First-principles data

Calculations on MoZr5 [Cmmm, no. 65] (at p = 16 GPa) with r2SCAN yield a DOS within ~0.2 eV of E_F of 1.132 states/eV per atom. Calculations on GeC [P3m1, no. 156] (ε_biax = -2% in the (0001) plane) with LDA yield a DOS within ~0.2 eV of E_F of 0.185 states/eV per atom. With r²SCAN-L, we obtain for cubic Al3Pu (remark: not the ground state; doubtful) a DOS within ~0.2 eV of E_F of 1.532 states/eV per atom, an electron spin polarization in an energy window around E_F of 69.21 % and a largest single-site spin moment (m_max) of 5.006 Bohr magnetons. With rMS-RPBEl, we obtain for Al2InC [P63/mmc, no. 194] a DOS within ~0.2 eV of E_F of 0.130 states/eV per atom. Calculations on CrFe2Ni5 [I4/mmm] (-3% biaxial strain in the (001) plane) with optB86b-vdW (remark: doubtful) yield a DOS within ~0.2 eV of E_F of 0.965 states/eV per atom, an electron spin polarization in an energy window around E_F of -62.84 % and a largest single-site spin moment (m_max) of 2.342 Bohr magnetons. Calculations on C15 W2Hf [Fd-3m, no. 227] (in the unit cell of TaW2) with HSE06 yield a DOS within ~0.2 eV of E_F of 0.297 states/eV per atom. Calculations on CoGaF6 [R-3, no. 148] with PBEsol yield a DOS within ~0.2 eV of E_F of 0.758 states/eV per atom, an electron spin polarization in an energy window around E_F of -100 %, a polycrystalline shear modulus in the Voigt-Reuss-Hill approximation of 39.36 GPa, a modulus of elasticity (Hill average) of 85.69 GPa, a stiffness matrix element C11 of 74.73 GPa and a stiffness matrix element C12 of -15.54 GPa. With vdW-DF-cx, we obtain for MoWSi3C5 [R3m, no. 160] (ε_biax = -1.5% in the (0001) plane) a DOS within ~0.2 eV of E_F of 0.337 states/eV per atom. Calculations on Pt5Ir [C2/m, no. 12] (at p = 4 GPa) with r2SCAN yield a DOS within ~0.2 eV of E_F of 1.460 states/eV per atom. Calculations on Nb2WTa5 [Imm2] with r2SCAN yield a DOS within ~0.2 eV of E_F of 1.153 states/eV per atom. With N12, we obtain for Co6Zr2B [Fm-3m, no. 225] a DOS within ~0.2 eV of E_F of 0.681 states/eV per atom, an electron spin polarization in an energy window around E_F of -25.80 % and a largest single-site spin moment (m_max) of 0.500 Bohr magnetons. Calculations on WLuO4 [Cmmm, no. 65] (in the unit cell of ScWO4) with r2SCAN yield a DOS within ~0.2 eV of E_F of 0.231 states/eV per atom. With PBEsol, we obtain for Cd3SnSeTe3 [Amm2, no. 38] (strained +4.5% in shear between [100] and [010]) a DOS within ~0.2 eV of E_F of 0.125 states/eV per atom, a strain energy E_s of 2.013 meV atom⁻¹ and a shear stress σ_s of 0.451 GPa. Calculations on Zn4CuAg [C2/m, no. 12] with mBEEF yield a DOS within ~0.2 eV of E_F of 0.199 states/eV per atom. With LDA, we obtain for ordered LuTe0.5S0.5 [R3m, no. 160] a DOS within ~0.2 eV of E_F of 0.143 states/eV per atom and an E − E(R-3m) of -37.91 meV atom⁻¹. With PBEsol, we obtain for BiGd4SbC4 [P4/mmm, no. 123] a DOS within ~0.2 eV of E_F of 0.365 states/eV per atom, an electron spin polarization in an energy window around E_F of -5.81 % and a largest single-site spin moment (m_max) of 6.831 Bohr magnetons.